compound & case & method & remark & result \\
\hline
Ru(0001) (clean surface) & S atom (bonded to H and C, and to 2 Ru of the surface) of intact adsorbed BuSH, 0.99 nm⁻² coverage & r²SCAN+rVV10 & at best metastable, as a reacted form is lower & internuclear distance of the sulfur-hydrogen bond 1.36 Å; internuclear distance of the sulfur-carbon bond 1.85 Å; shortest S–Ru_surf bond distance 2.30 Å; d_max(S–Ru_surf) 2.33 Å; vertical distance above the highest heavy atom of the adsorbate-free surface 1.9 Å \\
bare Cu(111) & S atom (bonded to H and C, and to Cu of the surface) of intact adsorbed BuSH, coverage 1.14 per nm² & r²SCAN+rVV10 & - & internuclear distance of the sulfur-hydrogen bond 1.35 Å; internuclear distance of the sulfur-carbon bond 1.84 Å; length of the S-Cu bond to the substrate 2.33 Å; vertical distance above the highest heavy atom of the adsorbate-free surface 2.5 Å \\
clean TiN(100) surface & S atom (bonded to H and C, and to Ti of the surface) of intact adsorbed EtSH, 0.86 nm⁻² coverage & r²SCAN+rVV10 & - & internuclear distance of the sulfur-hydrogen bond 1.35 Å; internuclear distance of the sulfur-carbon bond 1.83 Å; length of the S-Ti bond to the substrate 2.68 Å; vertical distance above the highest heavy atom of the adsorbate-free surface 2.6 Å \\
hydroxylated m-HfO2(-111) slab with 2.3 singly coordinated and 2.3 bridge-bonded OH groups per nm² of surface & S atom (bonded to H and C, and to Hf of the surface; donating an H bond to O) of intact adsorbed BuSH, 0.76 nm⁻² coverage & r²SCAN+rVV10 & - & internuclear distance of the sulfur-hydrogen bond 1.37 Å; internuclear distance of the sulfur-carbon bond 1.82 Å; length of the S-Hf bond to the substrate 2.85 Å; H···A contact length of the donated hydrogen bond (A = O) 1.87 Å; vertical distance above the highest heavy atom of the adsorbate-free surface 1.0 Å \\